DFT results

[PBEsol] strontium peroxide (space group Immm), at 10 GPa: lowest optical phonon at the zone centre (negative if imaginary) = 208.7 cm⁻¹
[PET-OMat-S (machine-learned potential)] HgZn3Se4 (space group P-43m): lowest optical phonon at the zone centre (negative if imaginary) = 37.53 cm⁻¹
[HSE06] Sr2ZnCuAs2 (space group P-6m2): lowest optical phonon at the zone centre (negative if imaginary) = -64.40 cm⁻¹
[HSE06] Cs2SrMg2S4 (space group C2/m), +1.6% biaxial strain in the (001) plane, other dimensions held: lowest optical phonon at the zone centre (negative if imaginary) = 32.56 cm⁻¹
[PET-MAD-S 1.6+D3(BJ) (machine-learned potential)] CdHg5S4Te2 (space group P3m1): lowest optical phonon at the zone centre (negative if imaginary) = 14.95 cm⁻¹
[PBEsol] Y6BiO12 (space group R-3), -2.4% uniaxial strain along [0001]: lowest optical phonon at the zone centre (negative if imaginary) = 125.5 cm⁻¹
[PET-MAD-S 1.6+D3(BJ) (machine-learned potential)] indium monotelluride (space group R3m), -4.5% biaxial strain in the (0001) plane: lowest optical phonon at the zone centre (negative if imaginary) = 33.28 cm⁻¹
[r2SCAN] TiPtSi (space group F-43m): lowest optical phonon at the zone centre (negative if imaginary) = 256.7 cm⁻¹, mean lattice thermal conductivity at 300 K = 28.78 W/(m K), mean lattice thermal conductivity at 300 K with a single isotope of each element = 30.16 W/(m K)
[r2SCAN] K2ScSbTe3S (space group Pm): lowest optical phonon at the zone centre (negative if imaginary) = 49.42 cm⁻¹, mean electronic relative permittivity = 8.318, long-wavelength refractive index (mean over directions) = 2.884
[SevenNet-l3i5 (machine-learned potential)] Sc2FeCuCo4C2 (space group I4/mmm), at 8 GPa: lowest optical phonon at the zone centre (negative if imaginary) = -159.1 cm⁻¹
[r2SCAN] RuCuAl (space group Cmcm): lowest optical phonon at the zone centre (negative if imaginary) = -34.01 cm⁻¹
[r2SCAN] Ca2ZrSnN4 (space group P2/m), at 6 GPa: lowest optical phonon at the zone centre (negative if imaginary) = 109.3 cm⁻¹
[PET-MAD-S 1.6 (machine-learned potential)] Ga2Al2P3Sb (space group Amm2): lowest optical phonon at the zone centre (negative if imaginary) = 54.04 cm⁻¹, mean lattice thermal conductivity at 300 K = 24.00 W/(m K), mean lattice thermal conductivity at 300 K with a single isotope of each element = 24.58 W/(m K)
[PBEsol] KLiSnS2 (space group C2/m), at 4 GPa: lowest optical phonon at the zone centre (negative if imaginary) = 31.85 cm⁻¹
[PBEsol] Ti2Pt2Ni2InAl (space group P-4m2), +1% uniaxial strain along [001], other dimensions held: lowest optical phonon at the zone centre (negative if imaginary) = 64.61 cm⁻¹
[HSE06] TaZnGaGe (space group I-4m2): lowest optical phonon at the zone centre (negative if imaginary) = 62.95 cm⁻¹